DFT results

tetragonal Sc5IrIn4 (space group P4/mmm), (001) in-plane biaxial strain of +0.5% by SCAN+rVV10 -> R at 589 nm 51.48 %, refractive index at a wavelength of 589 nm 3.360, optical constant k at λ = 589 nm 2.948, refractive index at a wavelength of 193 nm 0.813, optical constant k at λ = 193 nm 2.318
In (space group I4/mmm), +1% uniaxial strain along [001] by PBEsol -> R at 589 nm 88.69 %, refractive index at a wavelength of 589 nm 1.160, optical constant k at λ = 589 nm 6.028, refractive index at a wavelength of 193 nm 0.115, optical constant k at λ = 193 nm 1.792 [measured: unstrained In (I4/mmm): refractive index 2.31 (at 1560 nm, 298 K)]
MgCuSTe (space group P4/mmm), at 4.5 GPa by r²SCAN (remark: doubtful) -> R at 589 nm 21.02 %
TiAl3-type Pd3In (space group I4/mmm), +3.6% shear strain between [100] and [001] by PBEsol -> R at 589 nm 62.98 %, refractive index at a wavelength of 589 nm 2.431, optical constant k at λ = 589 nm 3.807, optical constant k at λ = 193 nm 1.451
tetragonal RuCuAl3 (space group I4mm) by r2SCAN-L -> R at 589 nm 47.05 %, refractive index at a wavelength of 589 nm 3.191, optical constant k at λ = 589 nm 2.558, refractive index at a wavelength of 193 nm 1.412, optical constant k at λ = 193 nm 2.561
hexagonal YGaCO (space group P63mc) by HSE06+BSE -> R at 589 nm 24.87 %, refractive index at a wavelength of 589 nm 2.989
tetragonal LaScOTe2 (space group P4/nmm) by revTPSS -> R at 589 nm 37.00 %, refractive index at a wavelength of 589 nm 3.657, optical constant k at λ = 589 nm 1.236, refractive index at a wavelength of 193 nm 1.793, optical constant k at λ = 193 nm 1.742
trigonal Ga2Al4N5P (space group P3m1) by MS1 -> R at 589 nm 15.53 %, refractive index at a wavelength of 589 nm 2.295, optical constant k at λ = 589 nm 0.102, refractive index at a wavelength of 193 nm 2.520, optical constant k at λ = 193 nm 1.418
cubic Cr (space group Im-3m), (001) in-plane biaxial strain of +0.5% by r²SCAN -> R at 589 nm 62.37 %, refractive index at a wavelength of 589 nm 5.003, refractive index at a wavelength of 193 nm 0.521 [measured: unstrained Cr (Im-3m): refractive index 3.19 (at 633 nm)]
trigonal Pb3Au2Zn2P4 (space group P-3m1), shear strain of +2.4% between the [11-20] and [0001] directions by PBEsol -> R at 589 nm 56.20 %, refractive index at a wavelength of 589 nm 4.348, optical constant k at λ = 589 nm 3.332, refractive index at a wavelength of 193 nm 1.029, optical constant k at λ = 193 nm 2.080
D022 VAl3, shear strain of +2.4% between the [100] and [001] directions by PBEsol -> R at 589 nm 54.32 %, refractive index at a wavelength of 589 nm 5.059, optical constant k at λ = 589 nm 2.755, refractive index at a wavelength of 193 nm 0.816, optical constant k at λ = 193 nm 3.072
orthorhombic Zr2OF5 (space group Imm2), lattice parameters set to Ti2OF5 values by PBEsol -> R at 589 nm 0.982 %, refractive index at a wavelength of 589 nm 1.205, optical constant k at λ = 589 nm 0.077, refractive index at a wavelength of 193 nm 1.831, optical constant k at λ = 193 nm 0.678
tetragonal Ru4Pd4Ni (space group I4/mmm) by r²SCAN -> R at 589 nm 77.34 %, refractive index at a wavelength of 589 nm 2.679, refractive index at a wavelength of 193 nm 0.776, optical constant k at λ = 193 nm 2.146
monoclinic TiSn3SSe7 (space group Pm), (001) in-plane biaxial strain of -2.4% by MGGAC -> R at 589 nm 28.09 %, refractive index at a wavelength of 589 nm 3.061, optical constant k at λ = 589 nm 0.732, refractive index at a wavelength of 193 nm 2.378, optical constant k at λ = 193 nm 2.223
tetragonal Ti3Fe4Ga (space group P4/mmm), (001) in-plane biaxial strain of +1.5% by PBEsol -> R at 589 nm 59.84 %, refractive index at a wavelength of 589 nm 4.566, optical constant k at λ = 589 nm 3.807, refractive index at a wavelength of 193 nm 1.072, optical constant k at λ = 193 nm 2.257
tetragonal Au2Ag2Ga (space group P4/mbm) by r²SCAN -> R at 589 nm 80.45 %, refractive index at a wavelength of 589 nm 0.961, optical constant k at λ = 589 nm 3.978, optical constant k at λ = 193 nm 1.400
BiAsSb2S3Te3 (space group Pm) by MN12-SX -> R at 589 nm 54.79 %, refractive index at a wavelength of 589 nm 5.634, optical constant k at λ = 589 nm 2.417, refractive index at a wavelength of 193 nm 0.993, optical constant k at λ = 193 nm 1.760
tetragonal Ir3Al (space group I4/mcm), at 5 gigapascals by PBEsol -> R at 589 nm 57.28 %, refractive index at a wavelength of 589 nm 3.931, optical constant k at λ = 589 nm 3.534, refractive index at a wavelength of 193 nm 1.720, optical constant k at λ = 193 nm 1.932
rhombohedral V2Mn3Co (space group R-3m) by PBEsol -> R at 589 nm 66.23 %, refractive index at a wavelength of 589 nm 3.782, optical constant k at λ = 589 nm 4.683, refractive index at a wavelength of 193 nm 0.884, optical constant k at λ = 193 nm 2.463
orthorhombic AsF3 (space group Ama2) by GW (G0W0 from r2SCAN) (remark: doubtful: the result may owe much to the strain of another method's geometry) -> R at 589 nm 3.472 %, refractive index at a wavelength of 589 nm 1.458, refractive index at a wavelength of 193 nm 1.569, optical constant k at λ = 193 nm 0.000
hexagonal CrMo3C2N2 (space group P-6m2) by r²SCAN -> R at 589 nm 58.66 %, refractive index at a wavelength of 589 nm 3.627, refractive index at a wavelength of 193 nm 2.295
hexagonal Re6CoNi (space group P-6m2), lattice parameters set to Cu6CoNi values by PBEsol -> R at 589 nm 70.61 %, refractive index at a wavelength of 589 nm 3.846, optical constant k at λ = 589 nm 5.373, refractive index at a wavelength of 193 nm 1.694, optical constant k at λ = 193 nm 3.279
CoAu4Cu5 (space group P3m1) by r²SCAN -> R at 589 nm 68.81 %, optical constant k at λ = 589 nm 3.693, optical constant k at λ = 193 nm 1.458
orthorhombic Sr2Mg2SiGe (space group Pmc21) by PBEsol -> R at 589 nm 57.77 %, optical constant k at λ = 589 nm 3.588, refractive index at a wavelength of 193 nm 0.720, optical constant k at λ = 193 nm 1.728
Pd3C (space group P6322) by PBEsol -> R at 589 nm 49.40 %, optical constant k at λ = 589 nm 2.752, optical constant k at λ = 193 nm 1.835
tetragonal Ca3In2O6 (space group I4/mmm), at 12 gigapascals by HSE06+BSE -> R at 589 nm 11.90 %, refractive index at a wavelength of 589 nm 2.054
trigonal LaIrSbO6 (space group P312), (0001) in-plane biaxial strain of -3% by PBEsol -> R at 589 nm 18.21 %, refractive index at a wavelength of 589 nm 2.484, optical constant k at λ = 589 nm 0.099, refractive index at a wavelength of 193 nm 2.442, optical constant k at λ = 193 nm 1.455
trigonal MgHg5SeTe5 (space group P3m1), uniaxial [1-100] strain of -1.5% by r²SCAN (remark: doubtful: the k-mesh, or the interpolation on it, may be too coarse) -> R at 589 nm 36.96 %, refractive index at a wavelength of 589 nm 3.431, optical constant k at λ = 589 nm 1.462
WMo2 (space group P-1), at 15 GPa by PBEsol -> R at 589 nm 58.48 %, refractive index at a wavelength of 589 nm 4.221, optical constant k at λ = 589 nm 3.661, refractive index at a wavelength of 193 nm 1.172, optical constant k at λ = 193 nm 3.507
tetragonal Ca2TlGaN2 (space group P4mm) by SG4 -> R at 589 nm 29.22 %, refractive index at a wavelength of 589 nm 2.280, optical constant k at λ = 589 nm 1.458, refractive index at a wavelength of 193 nm 1.341, optical constant k at λ = 193 nm 1.568
cubic MnFe3N4 (space group P-43m) by MVS (remark: doubtful) -> R at 589 nm 66.45 %, refractive index at a wavelength of 589 nm 2.643, optical constant k at λ = 589 nm 4.271, refractive index at a wavelength of 193 nm 1.282, optical constant k at λ = 193 nm 1.629
hexagonal AgNiS2 (space group P63/mmc), (0001)-plane biaxial strain: +2.25%, cell clamped out of plane by r²SCAN -> R at 589 nm 49.30 %, refractive index at a wavelength of 589 nm 3.077, optical constant k at λ = 589 nm 2.767, refractive index at a wavelength of 193 nm 1.281, optical constant k at λ = 193 nm 1.083